DFT results

When MgNb2O6 (magnesium niobate) (R3) is calculated with r2SCAN+rVV10, the theoretical density is 4.67 g/cc and the energy of cohesion is 6.56 eV atom⁻¹. In experiments on MgNb2O6 (magnocolumbite, Pbcn), the density is 4.99 g/cm³.